{"formula": "Ce2SrPbO6", "sg": "R3", "case": "-2% (11-20) biaxial strain", "xc": "MACE-MPA-0 (machine-learned potential)", "cell volume per atom [Å3/atom]": 16}
{"formula": "Ag5In3Sb4", "sg": "Pmm2", "case": "-0.8% (001) biaxial strain", "xc": "DFT-PBEsol", "largest Ag–ligand distance in the first coordination shell [angstrom]": 3.386, "(001) out-of-plane strain [%]": 1.080}
{"formula": "W2MoSi6", "sg": "C222", "case": "+1% (001) biaxial strain, out-of-plane dimension fixed", "xc": "PBE0", "theoretical smallest valence-to-conduction band gap at the same k-point [eV]": 1.618}
{"formula": "Co3Ni2Si10", "sg": "Immm", "case": "[100] axis strained uniaxially by +1.2%", "xc": "PET-OMat-S (machine-learned potential)", "strain energy [meV atom⁻¹]": 0.901, "σ (uniaxial, tension positive) [GPa]": 1.877}
{"formula": "PbMoCSn", "sg": "Pmm2", "xc": "DFT (LDA)", "electronic density of states near the Fermi level (within about 0.2 eV) [states/eV per atom]": 0.588, "average electron speed at the Fermi level [10⁵ m/s]": 3.820}
{"formula": "BeZn3S4", "sg": "P3m1", "xc": "DFT-PBEsol", "CBM effective mass [m₀]": 0.21}
{"formula": "ordered Sn0.2Si0.8C", "sg": "P3m1", "case": "at a pressure of 3 GPa", "xc": "HSE06@PBE", "theoretical smallest valence-to-conduction band gap at the same k-point [eV]": 3.201}
{"formula": "ScNi5", "sg": "P6/mmm", "case": "+2.4% (10-10) biaxial strain", "xc": "DFT (LDA)", "net magnetization [μB per atom]": 0.3}